DFT results

At the r2SCAN level, LiCaHg (Cmcm) shows a Drude plasma energy ħΩ_p of 3.80 eV, a √⟨v_F²⟩ of 4.80 ×10⁵ m/s, an electrical resistivity times electron MFP of 19.7 ×10⁻¹⁶ Ω m², a lowest Drude plasma frequency of 2.64 eV, a plasma frequency along the direction where it is highest of 5.00 eV and a product of resistivity and electron mean free path along the most favourable axis of 12.6 ×10⁻¹⁶ Ω m².